HSE06 hybrid DFT gives S-decorated O vacancy near the interface of amorphous SiO$_{2}$ on amorphous InGaZnO$_{4}$ (distance from interface 1 into the amorphous SiO$_{2}$: 0.3 Å) (remark: one site in one model; the passivant doesn't stay bonded at the defect; includes a wider rearrangement of the stack; an unsure charge correction; its depth differs with its charge; this method missed its lab check) a +5/+4 CTL referenced to the VBM of amorphous InGaZnO$_{4}$ of 0.31 eV.